Q: What does LDA give for PbWS3Se in P3m1?
A: The DOS within ~0.2 eV of EF is 0.359 states/eV per atom.

Task: estimate the PBE+U result for NaAgVF6 in P1.
Answer: highest spin magnetic moment among all atomic sites 1.010 μB